With HSE06 + spin-orbit coupling, we obtain for mobile holes (h⁺) in double perovskite Ba2LiO6Re a Seebeck coefficient at 900 K (doping 1e+18 per cm³) of 872 μV/K, a Seebeck coefficient at 900 K (doping 1e+19 per cm³) of 674 μV/K, a Seebeck coefficient at 900 K (doping 1e+20 per cm³) of 476 μV/K and a Seebeck coefficient at 900 K (doping 1e+21 per cm³) of 277 μV/K.